Calculated properties

Formula & Space group & Case & experiment & Method & Result \\
\hline
Ge2Si & No. 139 & I4/mmm before relaxation & - & TM & average DOS within approximately ±0.2 eV of the Fermi level 0.411 states/eV per atom; ⟨vF⟩ 12.08 10⁵ m/s \\
Sc2N & No. 186 & - & - & OFR2 & average DOS within approximately ±0.2 eV of the Fermi level 0.733 states/eV per atom \\
CaCo2Ga2 & I4/mmm & - & - & DFT-HSE06 & average DOS within approximately ±0.2 eV of the Fermi level 0.081 states/eV per atom; G_VRH 48.50 GPa; VRH Young's modulus 121.6 GPa; elastic stiffness coefficient c11 213.0 GPa; elastic stiffness coefficient c12 16.89 GPa; elastic stiffness coefficient c13 46.71 GPa \\
AlPtBa2 & No. 160 & - & - & DFT-r2SCAN & average DOS within approximately ±0.2 eV of the Fermi level 1.032 states/eV per atom; ⟨vF⟩ 2.843 10⁵ m/s \\
AlPtFe2C & No. 123 & using the Fe2NiAlC cell parameters & - & DFT-PBEsol & average DOS within approximately ±0.2 eV of the Fermi level 0.645 states/eV per atom; spin polarization near EF -22.56 %; max. atomic spin moment ms 0.403 μB; magnetocrystalline anisotropy energy (MAE, easy axis positive) 0.101 meV atom⁻¹; magneto-crystalline anisotropy energy (MAE) per volume (positive values favour an easy axis) 1.573 MJ/m³; orbital magnetic moment μL of the most magnetic species -0.013 μB \\
full-Heusler GaCo2Fe & - & - & - & DFT-r2SCAN & average DOS within approximately ±0.2 eV of the Fermi level 0.398 states/eV per atom; ⟨vF⟩ 4.919 10⁵ m/s; spin polarization near EF -7.70 %; G_VRH 105.0 GPa; VRH Young's modulus 268.4 GPa; elastic stiffness coefficient c11 281.9 GPa \\
Sn2IrLa & No. 63 & using the LaIrGa2 cell parameters & - & TM & average DOS within approximately ±0.2 eV of the Fermi level 0.418 states/eV per atom \\
MnAgF3 & No. 221 & using the AgZnF3 cell parameters & - & DFT-r2SCAN & average DOS within approximately ±0.2 eV of the Fermi level 0.181 states/eV per atom; spin polarization near EF 73.88 %; max. atomic spin moment ms 4.475 μB \\
1T-MnTe2 & P-3m1 & - & MnTe2 (cubic, Pa-3): ordered moment = 5 μB (for Mn, 4.2 K) & r²SCAN-L & average DOS within approximately ±0.2 eV of the Fermi level 0.425 states/eV per atom; ⟨vF⟩ 5.423 10⁵ m/s; spin polarization near EF 62.21 %; max. atomic spin moment ms 3.331 μB \\
Ni2PdPtSiGe3 & No. 6 & ε_[001] = -1.6%, uniaxial & - & optB88-vdW & average DOS within approximately ±0.2 eV of the Fermi level 0.338 states/eV per atom; E_strain 1.246 meV atom⁻¹; σ (uniaxial, tension positive) -1.799 GPa \\
Al6Cu & No. 139 & (001)-plane biaxial strain: -1.5% & - & WC & average DOS within approximately ±0.2 eV of the Fermi level 0.360 states/eV per atom \\
ZnMn6Ge & No. 187 & - & - & BEEF-vdW & average DOS within approximately ±0.2 eV of the Fermi level 1.401 states/eV per atom; spin polarization near EF 46.16 %; max. atomic spin moment ms 1.361 μB \\
Pb3Sn & No. 59 & using the GePb3 cell parameters & - & DFT-r2SCAN & average DOS within approximately ±0.2 eV of the Fermi level 0.173 states/eV per atom \\
ordered Hf0.25Ti0.75Si0.5Ge0.5 & No. 6 & - & - & DFT-r2SCAN & average DOS within approximately ±0.2 eV of the Fermi level 0.280 states/eV per atom \\
PtAl5 & P-3m1 & - & - & MN12-SX & average DOS within approximately ±0.2 eV of the Fermi level 0.319 states/eV per atom \\
BaRu2SiP & I4mm & -2% uniaxial strain along [001] & - & DFT-r2SCAN & average DOS within approximately ±0.2 eV of the Fermi level 0.398 states/eV per atom; E_strain 1.469 meV atom⁻¹; σ (uniaxial, tension positive) -1.247 GPa \\